First-principles data

With VASP (PBEsol with hybrid band edges), we obtain for a crystal of GaSb with beryllium doping of 10^20.05 per cm³, thermally annealed at 400 °C following 700 °C growth at anion share 0.7 under hydrogen at 10^−1 bar a log10 hole carrier concentration (cm-3) of 20.05, a thermal ionisation energy of the acceptor of 0.0101 eV, a log10 of the compensating charge density in cm⁻³ of 17.13, a log10 dopant solubility [cm^-3] of 20.00 and a μ − μ_sat of 0.0273 eV.

Calculations on the (0001) facet of Li4B3N3Te2 (space group P321) with DD-RSH-CAM, with the vacuum from r2SCAN+rVV10 yield an ionisation potential of the most stable crystal face calculated with DD-RSH-CAM of 4.75 eV and an E_vac − E_CBM (DD-RSH-CAM) of 0.55 eV.

Calculations on Al2TeSe (space group P-3m1) with r2SCAN+D4 yield an E_f of -0.6 eV per atom.

Calculations on the (001) facet of tin dichloride difluoride (SnCl2F2) (space group I4/mmm) with rev-vdW-DF2 yield a surface formation energy of 0.1 J m⁻².

With r²SCAN, we obtain for the (001) surface of LaAgTiO4 (space group P4/nmm) an E_vac − E_VBM of 5.6 eV.

Calculations on the (211) surface of cubic Laves phase SrPd2 (space group Fd-3m) with r²SCAN yield a surface formation energy of 1.1 J m⁻².

With r²SCAN, we obtain for Hf2PS2 (space group R-3m) a cell volume per atom of 21 Å³/atom.

Calculations on the (111) surface of YNb3O3 (space group Pm-3m) (another cut) with r²SCAN yield a surface formation energy of 0.9 J m⁻².

With a learned potential, on a structure that the potential relaxed and DFT didn't, we obtain for Sr2NiO4 (space group I4/mmm) a MLIP-relaxed volume (no DFT relaxation) of 12.54 Å³/atom, a MLIP formation energy (MLIP-relaxed structure, no DFT relaxation) of -2.207 eV per atom and a machine-learned force field energy above the hull of competing phases (MLFF-optimised geometry, not optimised by DFT) of 64 meV atom⁻¹.

With r²SCAN, we obtain for the (10-12) facet of SrPdAs (space group P63/mmc) a work function of 3.9 eV.

In the lab, Au (Fm-3m) shows a density of 19.3 g/cm³ (native gold) and a cohesive energy of 366 kJ/mol. Calculations on Au (space group Fm-3m) with GGA-PBE yield a density of 18.21 g/cc, an energy above the convex hull of competing phases of -1 meV atom⁻¹, a cohesive energy of the solid of 3.05 eV per atom and a DOS(EF) of 0.29 per eV per atom.

With r2SCAN+U, we obtain for Ag6Cr2O9 (space group Fm-3m) a density of 6.14 g/cc.